DFT results

| Crystal | Symmetry | Functional | Result |
|---|---|---|---|
| Sr2Cu2Si | C2/c | r2SCAN | Cu 3d electron count per atom (filled states) 9.8; normalized first moment of the occupied Cu 3d projected density of states about E<sub>F</sub> -3.26 eV; Si 3p electron count per atom (filled states) 4.0; normalized first moment of the occupied Si 3p projected density of states about E<sub>F</sub> -2.58 eV |
| Al<sub>2</sub>LaCaSi<sub>2</sub> | No. 164 | r2SCAN | La 5d electron count per atom (filled states) 2.2; normalized first moment of the occupied La 5d projected density of states about E<sub>F</sub> -2.10 eV; La 4f electron count per atom (filled states) 0.1; normalized first moment of the occupied La 4f projected density of states about E<sub>F</sub> -1.83 eV; Al 3p electron count per atom (filled states) 2.3; normalized first moment of the occupied Al 3p projected density of states about E<sub>F</sub> -3.40 eV |
| AlFe<sub>3</sub> | No. 139 | r2SCAN | Fe 3d electron count per atom (filled states) 6.8; normalized first moment of the occupied Fe 3d projected density of states about E<sub>F</sub> -2.59 eV; Al 3p electron count per atom (filled states) 2.7; normalized first moment of the occupied Al 3p projected density of states about E<sub>F</sub> -3.71 eV |
| SnAuPd<sub>6</sub> | No. 12 | r2SCAN | Pd 4d electron count per atom (filled states) 9.4; normalized first moment of the occupied Pd 4d projected density of states about E<sub>F</sub> -2.44 eV; Au 5d electron count per atom (filled states) 9.7; normalized first moment of the occupied Au 5d projected density of states about E<sub>F</sub> -4.05 eV; Sn 5s electron count per atom (filled states) 1.3; normalized first moment of the occupied Sn 5s projected density of states about E<sub>F</sub> -8.23 eV |
| Ga<sub>4</sub>Cu<sub>2</sub>La<sub>3</sub> | No. 12 | r2SCAN | La 5d electron count per atom (filled states) 2.1; normalized first moment of the occupied La 5d projected density of states about E<sub>F</sub> -2.01 eV; La 4f electron count per atom (filled states) 0.1; normalized first moment of the occupied La 4f projected density of states about E<sub>F</sub> -1.28 eV; Cu 3d electron count per atom (filled states) 9.7; normalized first moment of the occupied Cu 3d projected density of states about E<sub>F</sub> -2.95 eV |
| Zn<sub>4</sub>Au<sub>3</sub>PtLa<sub>2</sub> | No. 115 | r2SCAN | La 5d electron count per atom (filled states) 2.3; normalized first moment of the occupied La 5d projected density of states about E<sub>F</sub> -2.57 eV; La 4f electron count per atom (filled states) 0.2; normalized first moment of the occupied La 4f projected density of states about E<sub>F</sub> -1.96 eV; Pt 5d electron count per atom (filled states) 9.2; normalized first moment of the occupied Pt 5d projected density of states about E<sub>F</sub> -3.11 eV |
| MgBi<sub>2</sub>Ba<sub>3</sub>O<sub>9</sub> | No. 164 | r2SCAN | Ba 5p electron count per atom (filled states) 5.9; normalized first moment of the occupied Ba 5p projected density of states about E<sub>F</sub> -10.44 eV; Bi 6s electron count per atom (filled states) 0.9; normalized first moment of the occupied Bi 6s projected density of states about E<sub>F</sub> -8.65 eV; Bi 6p electron count per atom (filled states) 1.1; normalized first moment of the occupied Bi 6p projected density of states about E<sub>F</sub> -3.89 eV |
| SnAu<sub>3</sub>Ag<sub>2</sub> | No. 65 | r2SCAN | Ag 4d electron count per atom (filled states) 9.9; normalized first moment of the occupied Ag 4d projected density of states about E<sub>F</sub> -4.76 eV; Au 5d electron count per atom (filled states) 9.7; normalized first moment of the occupied Au 5d projected density of states about E<sub>F</sub> -4.58 eV; Sn 5s electron count per atom (filled states) 1.7; normalized first moment of the occupied Sn 5s projected density of states about E<sub>F</sub> -7.40 eV |
| AgCs<sub>6</sub>I<sub>5</sub> | No. 12 | r2SCAN+rVV10 | Cs 5p electron count per atom (filled states) 6.0; band center ε_5p − E<sub>VBM</sub> of occupied Cs states -8.51 eV; Ag 4d electron count per atom (filled states) 10; band center ε_4d − E<sub>VBM</sub> of occupied Ag states -2.58 eV; I 5p electron count per atom (filled states) 5.8; band center ε_5p − E<sub>VBM</sub> of occupied I states -2.01 eV |
| Cs4MoF7 | C2/m | r2SCAN+U | Cs 5p electron count per atom (filled states) 5.9; band center ε_5p − E<sub>VBM</sub> of occupied Cs states -6.98 eV; Mo 4d electron count per atom (filled states) 3.9; band center ε_4d − E<sub>VBM</sub> of occupied Mo states -2.53 eV; F 2p electron count per atom (filled states) 5.7; band center ε_2p − E<sub>VBM</sub> of occupied F states -3.32 eV |
| Rh<sub>3</sub>MnCa<sub>2</sub>As<sub>4</sub> | No. 115 | r2SCAN | As 4p electron count per atom (filled states) 3.8; normalized first moment of the occupied As 4p projected density of states about E<sub>F</sub> -3.98 eV |
| Ti2Nb4Ga3C3 | C2/c | r2SCAN | Ti 3d electron count per atom (filled states) 2.8; normalized first moment of the occupied Ti 3d projected density of states about E<sub>F</sub> -2.57 eV; Nb 4d electron count per atom (filled states) 4.1; normalized first moment of the occupied Nb 4d projected density of states about E<sub>F</sub> -3.23 eV; Ga 4s electron count per atom (filled states) 1.2; normalized first moment of the occupied Ga 4s projected density of states about E<sub>F</sub> -6.35 eV |
| Zn<sub>3</sub>La<sub>3</sub>Ge<sub>2</sub>SbO<sub>14</sub> | No. 150 | r2SCAN | La 5d electron count per atom (filled states) 1.1; band center ε_5d − E<sub>VBM</sub> of occupied La states -2.68 eV; La 4f electron count per atom (filled states) 0.2; band center ε_4f − E<sub>VBM</sub> of occupied La states -1.83 eV; Zn 3d electron count per atom (filled states) 9.9; band center ε_3d − E<sub>VBM</sub> of occupied Zn states -3.86 eV |
| InZn<sub>2</sub>PdSc<sub>4</sub> | No. 166 | r2SCAN | Sc 3d electron count per atom (filled states) 2.0; normalized first moment of the occupied Sc 3d projected density of states about E<sub>F</sub> -1.79 eV; Pd 4d electron count per atom (filled states) 9.3; normalized first moment of the occupied Pd 4d projected density of states about E<sub>F</sub> -3.65 eV; Zn 3d electron count per atom (filled states) 9.9; normalized first moment of the occupied Zn 3d projected density of states about E<sub>F</sub> -7.34 eV |
| MnCrAs | No. 216 | r2SCAN | As 4p electron count per atom (filled states) 4.1; normalized first moment of the occupied As 4p projected density of states about E<sub>F</sub> -3.90 eV |
| Al<sub>3</sub>CuHf<sub>3</sub>Ge<sub>2</sub> | No. 189 | r2SCAN | Hf 5d electron count per atom (filled states) 3.3; normalized first moment of the occupied Hf 5d projected density of states about E<sub>F</sub> -2.85 eV; Cu 3d electron count per atom (filled states) 9.6; normalized first moment of the occupied Cu 3d projected density of states about E<sub>F</sub> -4.67 eV; Al 3p electron count per atom (filled states) 2.3; normalized first moment of the occupied Al 3p projected density of states about E<sub>F</sub> -4.43 eV |